HSE06 ΔSCF on r²SCAN+rVV10 geometries run on a-SiO2 with 2.1 OSiMe3/nm² and 2.1 OH/nm², surface O atom (bonded to H and Si, and to Hf of the adsorbate; donating an H bond to O; 2.8 Å below the adsorbate-free surface's top heavy atom; one of 2 alike) beside intact adsorbed HfCl4, adsorbed at an areal density of 0.69/nm² (remark: its lab check passed, but had no case like this; one small patch, and a learned potential made the glass; the surface is metastable, as it has a lower form) finished: core-level O 1s binding energy (from the vacuum level of the adsorbate-free surface, calibrated to one measured line) = 538.20 eV, core-level O 1s binding-energy shift (relative to the substrate's own line) = 0.66 eV
r²SCAN ΔSCF run on Mo(110)/m-HfO2(010)/Mo(110) (+5.6 O/nm²), O atom (bonded to 1 Hf at 2.10 Å and 3 Mo at 2.11 to 2.29 Å; 2.2 Å from the defect's centre; 1.5 Å into the monoclinic HfO2(010) from the electrode's outer plane) at an O vacancy (1.7 Å into the monoclinic HfO2(010) from the electrode's outer plane) in a stack (remark: atoms' shifts narrowly missed their lab check; one small model of the interface; the oxide's binding energies are probably too high) finished: core-level O 1s binding energy (from the Fermi level, calibrated to one measured line) = 530.78 eV
HSE06 ΔSCF on r²SCAN+rVV10 geometries run on amorphous Al2O3 with 7.2 OH per nm², O atom (bonded to C and Hf, and to Al of the surface) of intact adsorbed Hf(MeCp)2Me(OMe), coverage 0.45 per nm² (remark: its lab check passed, but had no case like this; one small patch, and a learned potential made the glass; the surface is metastable, as it has a lower form; a bond of the surface opens) finished: core-level O 1s binding energy (from the vacuum level of the adsorbate-free surface, calibrated to one measured line) = 536.70 eV, core-level O 1s binding-energy shift (relative to the substrate's own line) = 0.71 eV
r²SCAN ΔSCF on r²SCAN+rVV10 geometries run on clean m-HfO2(001), surface O atom (bonded to 4 Hf; 2.7 Å below the adsorbate-free surface's top heavy atom) beside intact adsorbed MoF6, adsorbed at an areal density of 0.95/nm² (remark: its lab check passed, but had no case like this; the surface is metastable, as it has a lower form; partly dissociated, with a bond stretched by over 18%; at best metastable, as a reacted form is lower; a bond of the surface opens) finished: core-level O 1s binding energy (from the vacuum level of the adsorbate-free surface, calibrated to one measured line) = 536.09 eV, core-level O 1s binding-energy shift (relative to the substrate's own line) = 0.04 eV, initial-state part of the O 1s shift (relative to the substrate's own line) = 0.05 eV, final-state (screening) part of the O 1s shift (relative to the substrate's own line) = -0.01 eV